Computed values

Task: estimate the r²SCAN result for Ga2InBSb3P [Cm, #8] (biaxial ε_∥ = +1%, (010) plane) (remark: doubtful: the k-mesh, or the interpolation on it, may be too coarse; without LO-TO splitting).
Answer: top zone-centre optical mode 551 cm⁻¹